Task: estimate the DFT (r2SCAN) result for double perovskite Ca₂MgIrO₆.
Answer: κ-weighted median phonon MFP (r2SCAN, BTE, 300 K) 34.2 nm, Γ_4ph/Γ_total of heat-carrying phonons at room temperature (r2SCAN, BTE) 6.3 % and fraction of bulk lattice thermal conductivity retained at a grain size of 50 nm at room temperature (r2SCAN) 58.6 %

Q: What does DFT (r2SCAN) give for spinel CoCr₂O₄ (space group #227)?
A: The κ-weighted median phonon MFP (r2SCAN, BTE, 300 K) is 192.0 nm and the Γ_4ph/Γ_total of heat-carrying phonons at room temperature (r2SCAN, BTE) is 3.6 %.

Q: What does r²SCAN+rVV10 give for CuHg₂GaTe₄ (space group #121)?
A: The κ-weighted median phonon MFP (r2SCAN, BTE, 300 K) is 11.8 nm and the Γ_4ph/Γ_total of heat-carrying phonons at room temperature (r2SCAN, BTE) is 28.4 %.

Task: estimate the DFT (r2SCAN) result for Cu₂GaTe₃ (space group #9).
Answer: κ-weighted median phonon MFP (r2SCAN, BTE, 300 K) 184.6 nm and Γ_4ph/Γ_total of heat-carrying phonons at room temperature (r2SCAN, BTE) 17.6 %

Q: What does r²SCAN+rVV10 give for GeSiTe₃ (space group #162)?
A: The κ-weighted median phonon MFP (r2SCAN, BTE, 300 K) is 30.3 nm and the Γ_4ph/Γ_total of heat-carrying phonons at room temperature (r2SCAN, BTE) is 6.0 %.

Task: estimate the DFT (r2SCAN) result for Gd3GaO6 (space group Cmc21).
Answer: κ-weighted median phonon MFP (r2SCAN, BTE, 300 K) 65.1 nm and Γ_4ph/Γ_total of heat-carrying phonons at room temperature (r2SCAN, BTE) 5.0 %

Task: estimate the r²SCAN+rVV10 result for InGeTe (space group #166).
Answer: κ-weighted median phonon MFP (r2SCAN, BTE, 300 K) 85.0 nm and Γ_4ph/Γ_total of heat-carrying phonons at room temperature (r2SCAN, BTE) 17.4 %

Q: What does DFT (r2SCAN) give for TiMoN2 (space group Pmmn)?
A: The κ-weighted median phonon MFP (r2SCAN, BTE, 300 K) is 104.9 nm and the Γ_4ph/Γ_total of heat-carrying phonons at room temperature (r2SCAN, BTE) is 1.9 %.